With r2SCAN meta-GGA, we obtain for Ti at the Σ9 (114)[1-10] symmetric tilt grain boundary in fcc Rh (one solute atom per 1.23 nm²) (remark: this method missed its lab check) a minimum segregation energy over all sites, relative to a substitutional site in bulk Rh (negative if bound) of -0.30 eV.